First-principles data

crystal, system, method, remark, desorption energy of both gaseous products [eV]
"aminated monoclinic HfO2(001), with 3.8 bridging NH2 and 3.8 bridging OH per nm²", "etch step *Hf + *NH2 + HF(g) + H2O(g) → *Hf-F + H2O(g) + NH3(g) (HF turning NH2 into NH3, with H2O as the proton's relay), 1.06 nm² cell", HSE06-D3(BJ)//r2SCAN+rVV10, "not checked against measurements; a better way to the gas may need less; the surface is metastable, as it has a lower form", 1.76